{"formula": "Sn4SeSTe2", "sg": "#10", "case": "with the lattice vectors of Pb4SeSTe2", "xc": "GGA-PBEsol", "calculated energy band gap [eV]": 0.00}
{"formula": "SnMgO2", "sg": "#39", "xc": "HSE06@PBE", "calculated energy band gap [eV]": 1.80}
{"formula": "InAl3O6", "sg": "#146", "xc": "TPSS", "calculated energy band gap [eV]": 3.59}
{"formula": "AgAl", "sg": "#187", "case": "biaxially strained by +2% in the (0001) plane, cell otherwise fixed", "xc": "GGA-PBEsol", "calculated energy band gap [eV]": 0.00}